Calculated properties

Calculations on Sc5Mo2C7 [Immm] with r2SCAN yield a crystal density of 5.12 g/cc, an energy above the convex hull of competing phases of 104 meV/atom, an energy of cohesion of 6.50 eV per atom and a total density of states (TDOS) at EF of 0.28 per eV per atom.

With r2SCAN, we obtain for Nd2Ta2O7Cl2 [C2/m] a crystal density of 7.23 g/cc and an energy above the convex hull of competing phases of -16 meV/atom.

With r2SCAN, we obtain for HoNiGe3 [Cmmm] a crystal density of 8.32 g/cc, an energy above the convex hull of competing phases of -14 meV/atom and a total density of states (TDOS) at EF of 0.25 per eV per atom.

With r2SCAN, we obtain for Sc5Ge4 [Pnma] (no spin) a crystal density of 4.80 g/cc, an energy of cohesion of 4.89 eV per atom and a total density of states (TDOS) at EF of 0.443 per eV per atom.

Calculations on Y2GeO5 [C2/c] with r2SCAN yield a crystal density of 4.86 g/cc, an energy above the convex hull of competing phases of -2 meV/atom and an energy of cohesion of 6.47 eV per atom. When Y2GeO5 (phase not stated) is measured, the density is 4.83 g/cm³.

With r2SCAN, we obtain for La2Ni4ZnSi3 [P-4m2] a crystal density of 6.75 g/cc, an energy above the convex hull of competing phases of 6 meV/atom, an energy of cohesion of 4.88 eV per atom and a total density of states (TDOS) at EF of 0.55 per eV per atom.

Calculations on BaPd5P3 [Cmcm] with r2SCAN yield a crystal density of 8.04 g/cc, an energy above the convex hull of competing phases of 3 meV/atom, an energy of cohesion of 4.37 eV per atom and a total density of states (TDOS) at EF of 0.40 per eV per atom.

Calculations on Y3Mg2CrS8 [R-3m] with r2SCAN yield a crystal density of 3.19 g/cc, an energy above the convex hull of competing phases of 60 meV/atom and an energy of cohesion of 4.97 eV per atom.

Calculations on Li4MgHg3 [Immm] with r2SCAN yield a crystal density of 7.42 g/cc, an energy above the convex hull of competing phases of 26 meV/atom and a total density of states (TDOS) at EF of 0.27 per eV per atom.

Calculations on Ge2Se3 [P-3m1] with optB86b-vdW yield a crystal density of 5.72 g/cc, an energy above the convex hull of competing phases of 15 meV/atom and a total density of states (TDOS) at EF of 0.43 per eV per atom.

Calculations on sulvanite Cu3NbTe4 [P-43m] with r2SCAN yield a crystal density of 6.22 g/cc, an energy above the convex hull of competing phases of -101 meV/atom and an energy of cohesion of 3.76 eV per atom.

With r2SCAN, we obtain for CaMgO2 [Pmmn] a crystal density of 3.46 g/cc, an energy above the convex hull of competing phases of 95 meV/atom and an energy of cohesion of 5.37 eV per atom.